cubic AlSc [Pm$\bar{3}$m, cubic], free-standing 0.51 nm thick (100) film, conduction along [011] at 300 K, 3 layers of atoms, each face ending in aluminum by PBEsol on rescaled r2SCAN geometries (remark: not checked against measurements) -> conductance per unit width in the ballistic limit 5.32 G₀/nm, ballistic conductance per unit cross-sectional area 0.821 ×10¹⁵ S/m², ballistic conductance per unit area relative to bulk 2.15, electrical conductivity normalized to the bulk value for the same constant relaxation time 2.39
trigonal Ta$_{2}$N [P$\bar{3}$m1, trigonal], free-standing 1.78 nm thick (10-10) film, 20 atomic planes, both surfaces truncated at the Ta plane 0.89 Å above the next Ta plane, current in the [1$\bar{2}$10] direction at 300 K by PBEsol + non-self-consistent spin-orbit coupling on rescaled r2SCAN geometries (remark: not checked against measurements; functionals differ widely on its moments) -> conductance per unit width in the ballistic limit 11.4 G₀/nm, ballistic conductance per unit cross-sectional area 0.500 ×10¹⁵ S/m², ballistic conductance per unit area relative to bulk 0.764, electrical conductivity normalized to the bulk value for the same constant relaxation time 0.392
orthorhombic TiSi$_{2}$ [Fddd, orthorhombic], free-standing 0.62 nm thick (010) film, shortest axis: a, longest axis: c, atomic layers: 9, termination: Si on both faces (cut 0.72 Å above the next Ti layer), top-face adsorbate: ordered N, coverage: 4.9 atoms/nm², temperature: 300 K, transport direction: [10$\bar{1}$] by RPBE on rescaled r2SCAN geometries (remark: not checked against measurements; partly reconstructed from the ideal cut) -> width-normalised ballistic conductance for a chemical potential shift of -0.2 eV 2.36 G₀/nm, width-normalised ballistic conductance for a chemical potential shift of -0.1 eV 2.00 G₀/nm, width-normalised ballistic conductance for a chemical potential shift of +0.1 eV 3.17 G₀/nm, width-normalised ballistic conductance for a chemical potential shift of +0.2 eV 2.87 G₀/nm
tetragonal Pt$_{2}$Si [I4/mmm, tetragonal], free-standing 0.66 nm thick (101) film, 6-atomic-layer slab, both surfaces Pt-terminated, unrelaxed spacing of 0.82 Å to the subsurface Si layer, T = 300 K, transport along [1$\bar{1}$$\bar{1}$] by PBEsol on rescaled r2SCAN geometries (remark: not checked against measurements) -> width-normalised ballistic conductance for a chemical potential shift of -0.2 eV 4.09 G₀/nm, width-normalised ballistic conductance for a chemical potential shift of -0.1 eV 4.18 G₀/nm, width-normalised ballistic conductance for a chemical potential shift of +0.1 eV 4.29 G₀/nm, width-normalised ballistic conductance for a chemical potential shift of +0.2 eV 4.71 G₀/nm